Calculated properties

With DFT (r2SCAN), we obtain for Ti2Cu2In (I4/mmm, no. 139) (spin-unpolarized) a density ρ of 7.23 g/cm³, an E_coh of 4.03 eV atom⁻¹ and a density of states at the Fermi level of 0.844 per eV per atom.